Computed values

Within r2SCAN+rVV10 with HSE06 band edges, the cubic Rb2PtCl6(111)/cubic Cs2PtCl6(111) heterointerface is found to have a valence offset (film less substrate) of 0.0764 eV and a conduction offset (film less substrate) of -0.0630 eV.

single-layer Sb2Te3 on a TaS2 electrode was studied in r2SCAN+rVV10, where its unrelaxed work of separation equals 0.323 J/m², its spacing equals 3.28 Å, its work function of the contact equals 6.13 eV and its change of vacuum level on adding the sheet equals -1.10 eV.

the tetragonal Ba2ZnN2(101)/monoclinic V2O5(001) heterointerface was studied in r2SCAN+rVV10 with HSE06 band edges, where its valence offset (film less substrate) equals 2.01 eV and its conduction offset (film less substrate) equals 0.363 eV.

Fm-3m ScSb(100) on P4mm BaTiO3(100) was studied in r2SCAN+rVV10, where its shortest distance across equals 2.38 Å and its interface dipole equals 0.0214 eV.